Computed values

formula & symmetry & case & functional & remark & result \\
\hline
hydroxylated β-Ga2O3(010), with 5.8 terminal OH and 5.8 bridging OH per nm² & - & band of the bend of OH bonded to two Ga (the 2nd highest in wavenumber of 6 such; 4 modes per cell), 1.4 nm² cell & r2SCAN+rVV10 & not checked against measurements; noisy force constants & IR intensity per cell from the dynamic dipole normal to the surface 13 km/mol \\
monoclinic HfO2 & P21/c & Ti on Hf's site next to a vacancy of O, charge +1, spin 1/2, on the O site with 3 Hf at a mean 2.08 Å, about C1 symmetry, nucleus: Ti with 6 O at 1.96 to 2.28 Å, part of the defect and with the most spin & PBEsol on HSE06 geometries & - & site spin magnetisation (Voronoi-cell integration) 0.747 electrons \\
unimolecular decomposition of TeF$_{5}$(g) to TeF$_{4}$(g) and F(g) & - & - & B2GP-PLYP-D3(BJ)//ωB97X-D3(BJ) & not checked against measurements & bond dissociation energy at 0 K 1.62 eV \\
Ti segregated to the coincidence interface between Mo(110) and body-centered cubic Ta(110) & - & 1 solute per 0.63 nm², 9:8 surface unit cell match, twist angle 19.5°, Ta strain 1.1% and 1.1% & r²SCAN & this method missed its lab check; an idealized interface, with no sites tried inside the Ta; an atom of the conductor has entered the other material & change in Griffith work of interfacial separation per solute atom (Rice-Wang, negative if embrittling), solute on the molybdenum fracture surface -0.24 eV; change in work of separation per unit area (solute on the Mo fracture surface) -0.06 J m⁻² \\
aqueous half-reaction [SbOCl2(OH)3]²⁻ + 2 H⁺ + 2 e⁻ ⇌ [SbCl2(OH)3]²⁻ + H2O & - & - & LC-ωPBE-D3(BJ)/SMD//B3LYP-D4 with no outer waters & the same calculation in ωB97M-V/SMD missed its lab check; the method's mean absolute error on like measurements is 0.44 V & standard potential E° vs. SHE 0.88 V \\
Pt$_{3}$Sb$_{2}$ & Ibam, #72 & r²SCAN meta-GGA geometry, axes labelled b, a, c from longest to shortest & HSE06 + Boltzmann transport with a constant mean free path & the same calculation in r2SCAN missed its lab check; the mean Hall coefficient's sign depends on the scattering that is assumed & ordinary Hall coefficient R$_{0}$ at 295 K in a weak field parallel to a (negative for electron-like carriers) -1.82 ×10⁻¹⁰ m³/C; initial slope dρ_H/dB of the ordinary Hall resistivity for B ∥ b at 295 K (negative if electron-like) -0.333 ×10⁻¹⁰ m³/C; low-field ordinary Hall coefficient R$_{H}$ at 295 K for B ∥ c -1.90 ×10⁻¹⁰ m³/C; ordinary Hall effect (OHE) coefficient averaged over orientations at 295 K (weak field, negative for electrons) -1.35 ×10⁻¹⁰ m³/C \\
In-Ga-Zn oxide (amorphous, 1:3:6 metal atomic ratio) & - & interstitial H (charge 0; as H on metal; nearest metals Zn at 1.7 Å, Zn at 1.7 Å, Zn at 2.8 Å, Zn at 3.0 Å and Zn at 3.1 Å) & r²SCAN & not checked against measurements; a learned potential made the glass; the structure isn't a minimum in HSE06; this form is never the stable one in HSE06 & standard deviation σ of the entire In, Ga and H hyperfine pattern in ESR 8.0 mT; rms width of the whole ESR spectrum from In, Ga and H hyperfine coupling with the dominant nucleus omitted 2.2 mT; normalized participation ratio of the spin density (~150-atom cell) 0.056 \\
orthorhombic germanium monoselenide & - & F interstitial defect & r2SCAN+rVV10 with HSE06 band edges & a lower state may be missing; a charge may not be stable & (+/−) level relative to the valence band maximum 0.86 eV; (+/−) level's depth below the conduction band minimum 0.50 eV \\
RP Ba$_{3}$Zr$_{2}$O$_{7}$ & - & (001) epitaxial film at a biaxial misfit strain of 0%, I4/mmm phase & r2SCAN+rVV10 & not checked against measurements; functionals give different space groups & effective coordination number (ECoN) of Zr 6; maximum deviation of zirconium from its ideal crystallographic position 0.04 Å; maximum deviation of oxygen from its ideal crystallographic position 0.05 Å \\
As2Se3 & C2/m & interstitial Cu & r2SCAN+rVV10 with HSE06 band edges & a lower state may be missing; this method missed its lab check on levels & ZPL energy for hole capture by the -1 charge state 0.56 eV; Franck–Condon relaxation energy on hole trapping by the -1 charge state 0.26 eV; average phonon energy ⟨ħω⟩ for hole trapping at a defect of charge -1 14 meV; lower bound on the HR factor for hole capture at charge -1 19.2; classical activation energy for non-radiative capture of a hole by the defect with charge -1 0.08 eV; emission linewidth at 300 K for hole capture by the -1 charge state 0.28 eV \\
gas-phase reaction WI3 → WI2 + I & - & - & r2SCAN-D4//PBE0-D3(BJ) & not checked against measurements & heat of reaction, ΔH, at 298 K 295.1 kJ mol⁻¹ \\
gas-phase ion-pair formation e⁻ + ZnH(NHtBu) → ZnH⁻ + NHtBu⁺ (rearranged) + e⁻ & - & - & ωB97M-V//ωB97X-D3(BJ) & not checked against measurements & E$_{th}$ (thermochemical, 0 K) 7.45 eV \\
indium gallium zinc oxide & P2/m, #10 & substitutional Sn impurity at the In site neighboring a vacancy on the O sublattice, cation-ordered model, In site with 6 nearest-neighbour O averaging 2.19 Å, O site with 1 Ga and 3 In nearest neighbours averaging 2.15 Å, net spin moment 0 μB for charge +3 and 1 μB for charge +2, metastable structure for charge +2 & HSE06 & one charge is never the lowest (negative U); the pair isn't bound at some charges; one vibration describes it poorly; from an extrapolated curve; such values missed their lab check & HR factor, q = +2, starting at the q = +3 geometry 42 \\
transformation of surface-bound Ti(NH$_{3}$)F$_{2}$ into surface-bound Ti(NH$_{2}$)(HF)F on the nitrogen/titanium-terminated (100) face of TiN & - & - & optB88-vdW//rev-vdW-DF2 & this method puts whole depositions too far uphill & reaction energy E$_{rxn}$, non-interacting separate adsorbates 1.41 eV \\
otherwise clean GaAs(111)A-2×2 & - & reaction CH3* + H* → CH4(g) (recombinative desorption) at two bonded surface atoms (Ga-CH3 and As-H), in-plane supercell area 1.66 nm² & HSE06-D3(BJ)//r2SCAN+rVV10 & r2SCAN+rVV10 missed its lab check on barriers; a higher saddle may lie on the way & E$_{a}$ 1.56 eV; energy barrier of the reverse surface reaction, from adsorbed products 2.14 eV \\
zincblende SiGe & F$\bar{4}$3m, #216 & vacancy on the Si sublattice neighboring a H interstitial defect, ordered alloy, lowest-energy configuration for each charge state & DD-r2SCAN & the spin is unsure; not checked against measurements & ΔV$_{rel}$ (q = -1, E$_{F}$ = E$_{V}$) -5.9 Å³; relaxation volume in charge state -1 with the Fermi level at the conduction band minimum -3.3 Å³; dE_f/dε_∥ ((001) biaxial strain, tension positive, charge state -1, E$_{F}$ = E$_{VBM}$) 42 meV/%; lowest slope of formation energy vs. tensile strain among defect orientations, uniaxial stress along [110], charge -1, Fermi level at the valence band maximum -5 meV/%; strain coefficient of the formation energy (tension positive) for uniaxial loading along [110] with free lateral relaxation, most positive over orientations, charge -1, Fermi level at E$_{V}$ 45 meV/% \\
gas-phase reaction Cu(P(CH3)3)(acac) → Cu(acac) + P(CH3)3 & - & acac: acetylacetonate & a collision-limit estimate on ωB97M-V//PBE0-D3(BJ) with Lindemann falloff & not checked against measurements & common logarithm of an upper bound to k in s⁻¹ at 300 °C, N$_{2}$ bath gas at 100 Pa 2.6 \\
GeSi$_{3}$ & P$\bar{4}$m2, #115 & Ag interstitial defect, atomically ordered alloy, each species in equilibrium with its pure elemental phase & HSE06 & a lower state may be missing; not checked against measurements & formation energy ΔE$_{f}$ with the Fermi level at the center of the bandgap 2.27 eV; most stable charge state with the Fermi level at midgap 1 e; formation energy at the VBM for charge state +1 1.80 eV; formation energy at the VBM for charge state 0 2.69 eV \\
4H-carborundum & - & H interstitial defect neighboring a N interstitial defect, 4H polytype, charge state 0, point group Cs & r²SCAN & - & length of the defect's H-C bond 1.094 Å; length of the defect's N-C bond 1.409 Å; total magnetic moment (spin contribution) 0 μB \\
decomposition of *CCCCC to *CCCC and *C over γ-TiAl(110) with Al termination & - & - & rev-vdW-DF2 & this method missed its lab check; the saddle has no imaginary mode on a rigid slab & E$_{a}$ from the adsorbed reactant 1.77 eV \\
SiO$_{2}$(101) surface in the α-cristobalite phase with a silanol number of 4.9 OH/nm² (single silanols) & - & etch step (*O)3SiCl + HF(g) + H2O(g) → (*O)2SiClF + *OH + H2O(g) (HF breaking the Si-O back bond, with H2O as the proton's relay), A$_{cell}$ = 1.63 nm² & HSE06-D3(BJ)//r2SCAN+rVV10 & - & position of the slab's lowest empty electronic level after the step and loss of any gaseous product (vacuum level set to zero) -1.41 eV \\
ZB indium(III) phosphide & - & substitutional Bi impurity at the P site & HSE06 & spin-orbit coupling matters here, and is left out; a charge may not be stable & (+/0) level relative to the valence band maximum 0.09 eV; (+/0) level's depth below the conduction band minimum 1.33 eV \\
a-Al$_{2}$O$_{3}$ (7.2 OH/nm²) & - & surface Al atom (bonded to 5 O, and to O of the adsorbate; 2.0 Å below the adsorbate-free surface's top heavy atom) beside intact adsorbed BuOH, surface coverage 0.90 nm⁻² & r2SCAN ΔSCF on r2SCAN+rVV10 geometries & one small patch, and a learned potential made the glass; the surface is metastable, as it has a lower form; its calibration, in a metal, may not carry over & BE(Al 2p3/2) relative to E$_{vac}$ of the surface prior to adsorption (single-line experimental calibration) 79.97 eV \\
SiHF$_{3}$ adsorbed on the Rh (111) facet & - & - & rev-vdW-DF2 & this method missed its lab check; some starts fell apart, so it may be short-lived & energy of adsorption (negative = exothermic) -0.21 eV; formation energy relative to HF(g), SiH$_{4}$(g) and H$_{2}$(g) -4.13 eV \\